First-principles data

Task: estimate the r²SCAN result for the (210) face of monoclinic Cu<sub>4</sub>B<sub>4</sub>TeSe<sub>7</sub> (space group P2).
Answer: surface energy σ 0.34 J/m^2

Q: What does r²SCAN give for the (001) face of β-bismuth orthoarsenate?
A: The surface energy σ is 0.61 J/m^2.

Q: What does r²SCAN give for the (111) face of cubic AlCu<sub>7</sub> (space group Fm-3m)?
A: The surface energy σ is 1.54 J/m^2.

Q: What does r²SCAN give for the (221) face of tetragonal Li<sub>2</sub>SiSb (space group P4/mmm)?
A: The surface energy σ is 0.50 J/m^2.